A Si atom (bonded to 1 H at 1.47 Å, 3 O at 1.71 to 1.75 Å and 1 N at 1.89 Å; bonded to the added H; 2.4 Å into the amorphous SiO2 from the interface at the Si face (0001) of 4H-SiC) at interstitial H (charge -1; 2.1 Å into the amorphous SiO2 from the interface at the Si face (0001) of 4H-SiC) in a stack of 4H-SiC with a nitrided SiO2 dielectric on its polar faces was studied in PBEsol ΔSCF on HSE06 geometries (remark: atoms' shifts narrowly missed their lab check; one small model of the interface; the frozen core made Si's shifts 12% too large in test molecules), where its Si 2p chemical shift relative to the same atom in the absence of the defect equals -1.86 eV, its Si 2p initial-state shift referenced to the same atom without the defect equals -1.73 eV and its final-state relaxation contribution to the Si 2p BE shift vs. the same atom with no defect equals -0.13 eV.